DFT results

r2SCAN+rVV10 predicts that Cs3KCl4 (space group Cmmm) has a mean Bader basin volume (Cs) of 39.3 Å³, a mean Bader basin volume (K) of 23.4 Å³ and a mean Bader basin volume (Cl) of 39.9 Å³.

r2SCAN+rVV10 gives AgSn2GeTe4 (space group P2/m) a mean Bader basin volume (Ag) of 20.7 Å³, a mean Bader basin volume (Sn) of 24.1 Å³, a mean Bader basin volume (Ge) of 20.1 Å³ and a mean Bader basin volume (Te) of 33.6 Å³.

r²SCAN gives Fe15Ge (space group Cmmm) a plasma frequency of 4.33 eV, a rms Fermi velocity of 4.12 ×10⁵ m/s, a resistivity times mean free path of 13.1 ×10⁻¹⁶ Ω m², a lowest plasma frequency of 4.17 eV, a highest plasma frequency of 4.56 eV and a resistivity times mean free path along best axis of 10.7 ×10⁻¹⁶ Ω m².

r²SCAN predicts that CaCu3Rh4O12 (space group Im-3) has a mean Bader basin volume (Ca) of 10.9 Å³, a mean Bader basin volume (Cu) of 9.0 Å³, a mean Bader basin volume (Rh) of 10.8 Å³ and a mean Bader basin volume (O) of 10.0 Å³.